{"formula": "interstitial O near the interface of orthorhombic Hf0.5Zr0.5O2(100) on amorphous SiO2", "case": "1.6 Å into the orthorhombic Hf0.5Zr0.5O2 from interface 2, bonded to 2 Hf + 1 O + 1 Zr at charge +2, bonded to 1 Hf + 2 Zr at charge -2", "xc": "HSE", "remark": "one site in one model; its depth differs with its charge; this method missed its lab check; includes rebonding", "ε_vert(+2 → +1) − E_VBM(orthorhombic Hf0.5Zr0.5O2) [eV]": 5.26, "ionic relaxation energy in charge state +1 after a vertical transition from charge state +2 [eV]": 4.58, "configuration coordinate displacement ΔQ for the +2/+1 transition [amu^½ Å]": 17.3}